Calculated properties

rev-vdW-DF2 run on the reaction Ru(cymene)(tmm)* → Ru(tmm)* + cymene* on Ru(0001) precovered with 5.0 H per nm², 1.59 nm² cell, cymene: p-cymene, tmm: trimethylenemethane (remark: this method missed its lab check on clean surfaces' barriers; the search may have missed a lower arrangement of the layer; any barrier to entering the layer is left out; the saddle is mainly another motion than the bond's breaking) finished: transition-state energy relative to the gas-phase reactant = -0.74 eV